First-principles data

Calculations on Ti₂MoZr₆N₃ (C2/m) (-3% strain along the [010] axis, no transverse cell relaxation) with r2SCAN+rVV10 yield a density of states N(E) averaged over approximately EF ± 0.4 eV of 0.667 states/eV per atom, an energy relative to the unstrained structure of 9.907 meV per atom and a uniaxial stress (tension positive) of -6.385 GPa.

Calculations on Al₂TeSe (C2) with AM05 yield a density of states N(E) averaged over approximately EF ± 0.4 eV of 0.401 states/eV per atom.